DFT results

Q: What does r2SCAN+rVV10 give for rhombohedral HgIn(011̄2)/orthorhombic Na₃AgO₂(110) (remark: this method failed a lab check: work of separation)?
A: The ideal work of separation is 0.880 J/m^2.

Q: What does r2SCAN+rVV10 give for bcc Ta(110)/orthorhombic ThS₂(001) (remark: this method failed a lab check: work of separation)?
A: The ideal work of separation is 2.37 J/m^2.

Task: estimate the r2SCAN+rVV10 result for R3m MoS2(0001) on P4/nmm LaCuOSe(102).
Answer: ideal work of separation 0.477 J/m^2, shortest interatomic distance across the interface 2.42 Å and interface dipole potential step ΔV 0.711 eV

Q: What does r2SCAN+rVV10 give for monoclinic TaSb₂(201̄)/CsCl-type SmRh(110), fit 2?
A: The ideal work of separation is 2.09 J/m^2, the shortest interatomic distance across the interface is 2.65 Å and the contact potential Vc is 1.42 eV.

Task: estimate the r2SCAN+rVV10 result for orthorhombic Zr₃AlN(010)/hexagonal TaSi₂(101̄0).
Answer: ideal work of separation 4.07 J/m^2, shortest interatomic distance across the interface 2.56 Å and contact potential Vc -0.564 eV

Q: What does r2SCAN+rVV10 give for Pm-3m TiRe(111) on P63/mmc Cr2AlC(0001)?
A: The ideal work of separation is 5.07 J/m^2, the shortest interatomic distance across the interface is 2.36 Å and the contact potential Vc is -0.298 eV.

Task: estimate the r2SCAN+rVV10 result for fcc Au(111)/rhombohedral Ga₂O₃(0001) (remark: this method failed a lab check: work of separation).
Answer: ideal work of separation 1.00 J/m^2

Q: What does r2SCAN+rVV10 give for antifluorite Mg₂Si(111)/orthorhombic BeSiN₂(010)?
A: The ideal work of separation is 1.30 J/m^2, the shortest interatomic distance across the interface is 1.99 Å and the interface dipole potential step ΔV is -1.68 eV.

Task: estimate the r2SCAN+rVV10 result for trigonal SrZn₂P₂(101̄1)/tetragonal MnF₂(100).
Answer: ideal work of separation 0.629 J/m^2, shortest interatomic distance across the interface 2.16 Å and interface dipole potential step ΔV -0.901 eV

Task: estimate the r2SCAN+rVV10 result for rhombohedral Ti₅Al₂C₃(0001)/TiSi₂(001) [Fddd].
Answer: ideal work of separation 4.15 J/m^2, shortest interatomic distance across the interface 2.51 Å and contact potential Vc 1.01 eV

Task: estimate the r2SCAN+rVV10 result for PbFCl-type BaHBr(001)/monoclinic CuNbO₃(110).
Answer: ideal work of separation 0.683 J/m^2, shortest interatomic distance across the interface 2.57 Å and interface dipole potential step ΔV -0.469 eV

Q: What does r2SCAN+rVV10 give for Fm-3m TbTe(100) on Im-3m V(100)?
A: The ideal work of separation is 2.23 J/m^2, the shortest interatomic distance across the interface is 2.80 Å and the contact potential Vc is -0.290 eV.